Simulation summary

* TaAl in P213: TM density of electronic states g(E) within roughly 0.2 eV on either side of the Fermi level 0.803 states/eV per atom
* rhombohedral LaAuCu$_2$ in R3m: SevenNet-0 (machine-learned potential) atomic volume 20 A^3/atom
* monoclinic CdHg$_3$Se$_2$STe in Cm: r2SCAN meta-GGA atomic volume 30 A^3/atom
* Au3NbSe2STe in Cm: PBEsol+DMFT maximum long-time d-shell magnetic moment in the paramagnetic phase 0.071 Bohr magnetons, max. d-shell μ$_{inst}$ 1.696 Bohr magnetons